First-principles data

clean monoclinic HfO2(001) slab, surface Hf atom (bonded to 6 O, and to Cl of the adsorbate; 1.1 Å below the adsorbate-free surface's top heavy atom) beside reacted SiMe3Cl (split into C3H9Si (on O) and Cl (on Hf)), coverage 0.95 per nm²
functional: r2SCAN on r2SCAN+rVV10 geometries
remark: the surface is metastable, as it has a lower form; other products may be lower
Bader charge of Hf (ground state): 2.60 e
Bader charge of Hf (with the core hole, counting its charge): 2.72 e